Calculated properties

formula; symmetry; method; vibrational entropy (50 K) [J/(mol K)]
RuP₃O₉; P1̄; r2SCAN; 12
SbO₂F; Cc; r2SCAN; 3.6